Simulation summary

Task: estimate the PBEsol ΔSCF on r²SCAN+rVV10 geometries result for an O atom (bonded to C; O-C 1.15 Å; one of 2 alike) of intact adsorbed dicobalt hexacarbonyl tert-butylacetylene on Rh(111) (clean surface) (adsorption density 1.01 nm⁻²) (remark: its lab check passed, but had no case like this; partly dissociated, with a bond stretched by over 18%; at best metastable, as a reacted form is lower; a charge-transfer final state, so the main line may lie higher).
Answer: core-level O 1s binding energy (from the Fermi level, calibrated to one measured line) 532.15 eV

Task: estimate the r2SCAN result for an O vacancy holding one H in amorphous In-W oxide (In:W = 5:1) (charge +1, with H bonded to In at 1.91 Å, In at 2.12 Å, and 2.74 Å from the nearest O) (remark: a learned potential made the glass; this method's wavenumbers just missed their lab check).
Answer: highest harmonic wavenumber of H 1248 cm-1 and Bader charge of H -0.49 e

Q: What does r²SCAN on r²SCAN+rVV10 geometries give for an Al atom (in CH2AlCl; bonded to C and Cl, and to C of the surface) of reacted AlMe2Cl (split into CH2AlCl (on C), CH3 (on C) and H (on C)) on clean, symmetrically dimerized (2×1) diamond(100) surface (adsorption density 0.99 nm⁻²) (remark: other products may be lower)?
A: The Bader charge of Al (ground state) is 2.24 e, the Bader charge of Al (with the core hole, counting its charge) is 2.18 e and the adsorbate's gain of Bader electrons with the core hole (which overstates the charge transfer) is 0.57.

Task: estimate the r²SCAN+rVV10 result for F (one atom) on suspended graphene with a 21.8° tilt boundary of pentagons and heptagons (at the maximum of the minimum-energy path through the sheet) (remark: bonds of the sheet break open).
Answer: net spin moment 0.00 μB

Task: estimate the HSE06 on r²SCAN geometries result for a Ga atom (bonded to 4 O; to 5 O without the defect; 2.36 Å from the defect) at an O vacancy (charge 0; the missing O was bonded to 2 In and 2 Ga; nearest metals In at 2.0 Å, Ga at 2.0 Å, Ga at 2.4 Å, In at 2.9 Å and In at 3.4 Å) in In-Ga-O in the amorphous phase (In:Ga at. ratio 1:1) (remark: such values missed their lab check; a learned potential made the glass; the sign means little, as η is near 1).
Answer: quadrupole coupling C_Q of ⁷¹Ga 13.3 MHz

Q: What does HSE06 give for an As vacancy near the heterointerface of Al0.25Ga0.75As grown pseudomorphically on GaAs(001) (6.4 Å from the interface 1 plane, in GaAs, coordinated to 4 Ga) (remark: one site in one model)?
A: The net spin moment (charge state +1) is 0.00 μB and the shortest distance across the vacancy, Ga-Ga (charge state +1) is 2.96 Å.

Q: What does PBEsol give for diffusion of interstitial C in theta-Al2O3 (path: the lowest for long-range travel along one line, charge -2) (remark: not checked against measurements)?
A: The migration barrier is 1.29 eV, the migration volume (positive if pressure raises the barrier) is -4.6 Å³, the slope of the migration barrier with tensile biaxial strain in the (001) plane is 135 meV/% and the slope of the migration barrier with tensile strain under uniaxial stress along [100] is 118 meV/%.

Task: estimate the HSE06 on r²SCAN geometries result for an O atom (bonded to 2 Ga and 1 Zn; 3.67 Å from the defect) at an O vacancy (charge +2; the missing O was bonded to 2 Ga and 1 Zn; nearest metals Zn at 1.8 Å, Ga at 2.1 Å, Ga at 2.6 Å, Zn at 3.0 Å and Ga at 3.3 Å) in Ga-Zn-O in the amorphous phase (Ga:Zn at. ratio 2:1) (remark: such values missed their lab check; a learned potential made the glass).
Answer: quadrupole coupling C_Q of ¹⁷O 2.34 MHz

Task: estimate the r²SCAN+rVV10//rev-vdW-DF2 result for CH2C(CH)CH2 on the mixed aluminum/ruthenium-terminated RuAl (110) surface (remark: the same calculation in rev-vdW-DF2 missed its lab check; the slab's lower magnetic state isn't used).
Answer: formation energy (against CH4(g) and H2(g)) 3.64 eV

Task: estimate the RPBE on rescaled r²SCAN geometries result for interstitial C in RuO2 in P4_2/mnm (another low-energy site, C next to 3 O, host Ru displaced off lattice sites, 1.12 Å from the nearest ideal Ru site) (remark: not checked against measurements; run without spin, though r2SCAN would give the crystal moments).
Answer: relative energy (above r2SCAN's most stable site, which has C next to 4 O; without zero-point energy) 0.00 eV

Q: What does HSE06 give for the P-H pair (P_Si–H_i) in 3C-SiC in F-43m (3C polytype, charge +1, spin 1/2, about C3v symmetry, nucleus: C with 1 P at 1.77 Å and 3 Si at 1.92 Å, 1.77 Å from the atom with the most spin, mean of 3 alike) (remark: this charge is never the stable one)?
A: The principal ¹³C hyperfine value (smallest in size) is 6.39 MHz, the principal ¹³C hyperfine value (middle in size) is 6.87 MHz, the principal ¹³C hyperfine value (largest in size) is 20.0 MHz and the core-polarization part of the isotropic ¹³C hyperfine coupling is -2.49 MHz.

Q: What does r²SCAN molecular dynamics give for the recoil ejection of TiO3 from the surface of TiN(100), initially bare, with N swapped for 2 O at 2.8 nm⁻² (single trajectory, E_recoil = 19.26 eV, TiO3 with its bridging ligands kicked collectively along the outward normal, 3 Ti–N + 8 O–Ti bonds to the surface, Ti depth 1.64 Å below the top atom, cell area 0.71 nm², 0 K)?
A: The rise of the TiO3 (at 8.57 fs) is 0.520 Å, the rise of the TiO3 (at 17.62 fs) is 1.03 Å, the rise of the TiO3 (at 27.25 fs) is 1.50 Å, the rise of the TiO3 (at 39.85 fs) is 2.01 Å, the rise of the TiO3 (at 54.91 fs) is 2.50 Å and the rise of the TiO3 (at 76.51 fs) is 3.06 Å.

Q: What does PBEsol ΔSCF on r²SCAN+rVV10 geometries give for a surface O atom (bonded to 3 Hf, and to Ta of the adsorbate; 0.3 Å below the adsorbate-free surface's top heavy atom) beside the adsorbed product of the step Ta(NMe2)5 → Ta(NMe2)4* + NMe2* on pristine (-111) facet of m-HfO2 (adsorption density 0.76 nm⁻²) (remark: its lab check passed, but had no case like this; the product may have lower forms)?
A: The core-level O 1s binding energy (from the vacuum level of the adsorbate-free surface, calibrated to one measured line) is 535.81 eV and the core-level O 1s binding-energy shift (relative to the substrate's own line) is 0.15 eV.

Q: What does LAK on r²SCAN geometries give for a Ga atom (bonded to 4 O; 3.96 Å from the defect) at an O vacancy (charge 0; the missing O was bonded to 2 Ga and 1 Zn; nearest metals Ga at 1.4 Å, Ga at 1.6 Å, Zn at 2.3 Å, Ga at 2.8 Å and Ga at 3.2 Å) in Ga-Zn-O in the amorphous phase (Ga:Zn at. ratio 5:1) (remark: such values missed their lab check; a learned potential made the glass)?
A: The quadrupole coupling C_Q of ⁷¹Ga is -23.6 MHz.

Q: What does RPBE on r²SCAN+rVV10 geometries give for a polar Pca2_1 HfO2(001) slab between two NiSi2(110) electrodes held at the same potential (8 cation planes thick, fluorite-type NiSi2 strained to fit the film, abrupt single-domain model, polarization counted from cubic fluorite, polarized from bottom to top, with one O moved from the film's outermost layer into the electrode at the top interface, one per 79 Å², neutral cell) (remark: the same calculation in r2SCAN+rVV10 missed its lab check; includes a change in the film far from the defect)?
A: The energy to move that O into the electrode is 3.20 eV.

Q: What does B2GP-PLYP-D3(BJ)//ωB97X-D3(BJ) give for tert-butyl loss from gas-phase Nb(tBu)F4 on dissociative electron attachment, leaving the NbF4⁻ anion (remark: not checked against measurements)?
A: The thermochemical threshold energy at 0 K is 0.52 eV.

Task: estimate the DD-PBE0 on HSE06 geometries result for substitutional Co in diamond-cubic Ge in Fd-3m (at the measured lattice, charge -1, spin 1, about C3v symmetry, nucleus: Ge with 4 Ge at 2.44 to 2.45 Å, 6.18 Å from the atom with the most spin, mean of 6 alike) (remark: a mean over unlike nuclei or directions; sensitive to the k-mesh; the isotropic part lacks core polarization).
Answer: isotropic ⁷³Ge hyperfine coupling a -5.79 MHz and axial ⁷³Ge hyperfine coupling b (A∥ = a + 2b) -0.34 MHz

Q: What does HISS + one-dimensional multiphonon theory with HSE06 coupling give for a Br substitutional on O in β-Ga2O3 (O site surrounded by 3 Ga atoms averaging 1.91 Å away, m_tot(q = +2) = 1 μB, m_tot(q = +1) = 0 μB) (remark: one charge is never the lowest (negative U); the carrier changes its orbital on the way; the host also self-traps holes; from an extrapolated curve; the repulsion is overstated; such values missed their lab check badly, and real capture can be far faster)?
A: The direct multiphonon capture cross-section at 300 K (hole capture at charge +1) is 3.3e-20 cm².

Q: What does rev-vdW-DF2 give for SiBrN(CH3)2 on the Si-terminated (021) facet of TiSi2 in the C49 structure (axis convention a < c < b)?
A: The net Bader charge on the adsorbate is -0.44 e, the work function change on adsorption (one adsorbate per 1.36 nm²) is -0.54 eV and the highest harmonic wavenumber of the adsorbate is 3021 cm-1.

Q: What does r²SCAN+rVV10 give for the reaction Ga-O + H2O → Ga-OH + H-O of one molecule with one Ga-O bond in amorphous InGaZnO4 (at one 2.13 Å bond picked for a low transition state, with the attacked Ga bonded to 5 O, and the leaving O to 2 Zn, 1 In and 1 Ga at angles of 93°, 121° and 129° to the bond) (remark: this method missed its lab check on reaction energies; a learned potential made the glass; other bonds change too; the search is unsure in glasses with a metal; the molecule falls apart with no barrier)?
A: The free energy of reaction (each gas at 1 bar, 25 °C) is 0.14 eV, the free energy of reaction (each gas at 1 bar, 400 °C) is 0.83 eV and the free energy of reaction (each gas at 1 bar, 900 °C) is 1.72 eV.

Task: estimate the DD-PBE0 on HSE06 geometries result for the S-Zr pair (S_O–Zr_Si) in α-quartz SiO2 (charge +3, spin 1/2, about C1 symmetry, nucleus: O with 1 S at 1.58 Å and 1 Si at 1.74 Å, 1.58 Å from the atom with the most spin).
Answer: isotropic ¹⁷O hyperfine coupling a -27.2 MHz, axial ¹⁷O hyperfine coupling b (A∥ = a + 2b) -29.7 MHz, quadrupole coupling eQVzz/h of ¹⁷O -10.0 MHz and net spin on the atom (in its Voronoi cell) 0.159 electrons

Task: estimate the HSE06 result for H_i in the interfacial region of GeO2 on Ge(001) (within amorphous GeO2, 5.0 Å off interface 1, attached to 1 O in charge state q = +1, to 1 O in charge state q = -1) (remark: one site in one model; the H stays a proton, with its electrons on the stack's own atoms; this method missed its lab check).
Answer: isotropic Ge-73 hyperfine coupling of the atom with the most spin (charge state 0) -856.4 MHz

Q: What does r2SCAN give for N on O's site next to P on Si's site in HfSiO4 in I41/amd (charge 0, atom: N with 1 P at 1.55 Å and 2 Hf at 2.11 to 2.21 Å, part of the defect)?
A: The Bader charge of N (ground state) is -1.91 e.

Q: What does r²SCAN+rVV10 give for WCl5 on the clean wurtzite ZnO(10-10) surface (adsorbed as the whole molecule, 0.75 per square nanometre) (remark: a bond of the surface opens)?
A: The shortest bond from adsorbate Cl to surface Zn is 2.25 Å, the shortest bond from adsorbate W to surface O is 1.88 Å and the largest change in W-Cl bond length on adsorption is 0.345 Å.

Q: What does HSE06 give for the Ga-N pair (Ga_Zr–N_O) in m-ZrO2 (charge -1, spin 1/2, on the O site with 3 Zr at a mean 2.09 Å, about C1 symmetry, nucleus: O with 1 Ga at 1.93 Å and 2 Zr at 2.01 to 2.13 Å, 2.82 Å from the atom with the most spin) (remark: this charge is never the stable one)?
A: The isotropic ¹⁷O hyperfine coupling a is -4.07 MHz, the axial ¹⁷O hyperfine coupling b (A∥ = a + 2b) is -2.08 MHz, the quadrupole coupling eQVzz/h of ¹⁷O is -1.98 MHz, the field-gradient asymmetry η is 0.37, the net spin on the atom (in its Voronoi cell) is 0.011 electrons and the net s spin on the atom (in its PAW sphere) is 0.001 electrons.

Task: estimate the LAK on r²SCAN geometries result for a Ga atom (neighbours O at 1.81, 1.84, 1.85 and 1.88 Å; nearest metal Ga at 2.99 Å; 2.52 Å from the defect) at interstitial H (charge +1; as a hydroxyl; nearest metals Ga at 2.3 Å, Ga at 2.5 Å, Ga at 2.7 Å, In at 2.9 Å and In at 3.1 Å) in In-Ga-O in the amorphous phase (In:Ga at. ratio 1:5) (remark: such values missed their lab check; a learned potential made the glass).
Answer: quadrupole coupling C_Q of ⁷¹Ga 19.7 MHz and field-gradient asymmetry η 0.47

Q: What does r²SCAN+rVV10 give for the reaction Si-N + HCl → Si-Cl + H-N of one molecule with one Si-N bond in hydrogenated amorphous silicon carbonitride (SiCN:H) with 21% H (modelled as Si46N32C26H28) (at one 1.73 Å bond picked as typical, with the attacked Si bonded to 2 N and 2 C, and the leaving N to 3 Si at angles of 121° and 122° to the bond, in the product) (remark: the glass is a bond-switching model; the attacked bond doesn't fully break)?
A: The Bader charge of the attacked Si is 2.88 e, the Bader charge of the leaving N is -2.00 e, the Bader charge of the molecule's Cl is -0.73 e and the Bader charge of the transferred H is 0.45 e.

Q: What does RPBE//rev-vdW-DF2 give for the reaction SiH4* → SiH3* + H* on Ni-terminated δ-Ni2Si(100) (axes b < a < c) precovered with 2.9 PF3 per nm² (periodic surface cell of 1.05 square nanometres) (remark: the layer rearranges into a higher form than its reference, and a lower one may exist)?
A: The reverse activation barrier from the separately adsorbed products is 0.25 eV.

Q: What does r²SCAN on HSE06 geometries give for the Ga-N pair (Ga_Hf–N_O) in ordered Hf0.5Zr0.5O2 in Pc (polar orthorhombic phase, Hf and Zr in alternate (001) planes, charge +3, spin 1/2, on the O site with 1 Hf and 2 Zr at a mean 2.11 Å, about C1 symmetry, nucleus: N with 2 O at 1.30 to 1.35 Å and 1 Ga at 1.93 Å, part of the defect and with the most spin)?
A: The quadrupole coupling eQVzz/h of ¹⁴N is 4.66 MHz and the net spin on the atom (in its Voronoi cell) is 0.520 electrons.

Q: What does r²SCAN+rVV10//rev-vdW-DF2 give for the reaction AlH2(N(CH3)3)* → AlH2* + N(CH3)3* on Al/Cu-terminated η2-CuAl(001) (axes b < c < a) (remark: this method puts whole depositions too far uphill)?
A: The reaction energy (each species adsorbed separately) is 0.00 eV.

Task: estimate the r²SCAN+rVV10 result for a surface Cu atom (bonded to 9 Cu, and to Al of the adsorbate; level with the adsorbate-free surface's top heavy atom; one of 3 alike) beside intact adsorbed AlMe on Cu(111) (clean surface) (adsorption density 1.14 nm⁻²).
Answer: shortest bond length Cu-Cu 2.48 Å, longest bond length Cu-Cu 2.56 Å and bond length Cu-Al (to the adsorbate) 2.40 Å

Q: What does PBEsol on r²SCAN geometries give for a single added Ni atom in borophosphosilicate glass of composition B:P:Si = 3:2:14 (q = +1, midgap Fermi level, mean over the most stable site in each supercell) (remark: not checked against measurements; the glass is a bond-switching model)?
A: The solution energy (against bulk Ni) is 2.27 eV and the solution energy (against a free Ni atom) is -3.19 eV.